We ran r2SCAN on the (N_S + V_S) complex in molybdenite (molybdenum disulfide) (space group P6_3/mmc, No. 194) (2H polytype, at the measured lattice, charge -1, C3v symmetry, local vibrational mode: the 2nd highest of 2) (remark: may lie within the host's longitudinal optical band) and found that its proportion of the vibrational mode's kinetic energy localised on the nitrogen of the defect is 0.41, its mode KE fraction on one Mo at 1.94 Å from defect N (max. of 3 values) is 0.08, its kinetic energy fraction of the mode localized on the 2nd largest contributor of the 3 Mo neighbors at 1.94 Å from the defect N is 0.08, its kinetic energy fraction of the mode localised on the 3rd largest contributor of the 3 Mo neighbours at 1.94 Å from the defect N is 0.08 and its vibration angle of the defect's N atom with respect to the c-axis is 0 °.
We ran r2SCAN on the (B_Ga + V_N) complex in gallium nitride (charge +1, C3v symmetry, local vibrational mode: the 2nd highest of 5, mostly of atoms other than the defect's B) and found that its proportion of the vibrational mode's kinetic energy carried by an N neighbour 1.53 Å away from the B of the defect (greatest share of 3 such neighbours) is 0.31, its kinetic energy distribution (KED) fraction for the 2nd most contributing of 3 N atoms located 1.53 Å from the defect B is 0.31 and its KE(N)/KE(mode) for N at 1.53 Å from defect B (3rd highest ratio of 3 such atoms) is 0.30.
When the (Si_As + Li_i) complex in gallium arsenide (charge 0, C3v symmetry, local vibrational mode: the highest of 4, shared by the defect's Si and Li) is calculated with r2SCAN, the proportion of the vibrational mode's kinetic energy localised on the silicon of the defect is 0.58, the proportion of the vibrational mode's kinetic energy localised on the lithium of the defect is 0.35, the fraction of the mode's kinetic energy on a Ga atom 2.37 Å from the defect's Si atom is 0.05 and the angle between ⟨111⟩ and the displacement of the defect Si atom is 0 °.
We ran r2SCAN on the (Hf_Y + N_O) complex in cubic yttrium oxide (space group Ia-3, No. 206) (charge -1, C1 symmetry, local vibrational mode: the only one, mainly a stretch of Hf-N) and found that its proportion of the vibrational mode's kinetic energy localised on the nitrogen of the defect is 0.76, its fraction of the mode's kinetic energy on one O atom 2.86 Å from the defect N atom is 0.03 and its angle between ⟨111⟩ and the displacement of the defect N atom is 17 °.
We ran r2SCAN on the (N_O + H_i) complex in cuprous oxide (space group Pn-3m, No. 224) (charge 0, Cs symmetry, local vibrational mode: the 5th highest of 5, in a phonon gap) (remark: the structure may be metastable in r2SCAN) and found that its proportion of the vibrational mode's kinetic energy localised on the nitrogen of the defect is 0.66, its fraction of the mode's kinetic energy on a Cu atom 1.86 Å from the defect's N atom is 0.10, its fractional contribution to the mode kinetic energy from an O atom in the neighbourhood of the defect is 0.07, its proportion of the vibrational mode's kinetic energy localised on the hydrogen of the defect is 0.06 and its angle between ⟨100⟩ and the displacement of the defect N atom is 25 °.